Calculated properties

When C [P63/mmc] (graphitic structure, in tension along [0001], other stresses relaxed) is calculated with r2SCAN+rVV10, the gap between the layers (at 0% tensile strain) is 3.333 Å, the gap between the layers (at 1% tensile strain) is 3.367 Å, the gap between the layers (at 2.5% tensile strain) is 3.417 Å, the gap between the layers (at 5% tensile strain) is 3.500 Å, the gap between the layers (at 7.5% tensile strain) is 3.583 Å and the gap between the layers (at 10% tensile strain) is 3.667 Å.